As1 Cl1 Ti1 [P3m1, trigonal], 2D sheet, 2L | DFT-PBEsol | calculated bandgap: 0.48 eV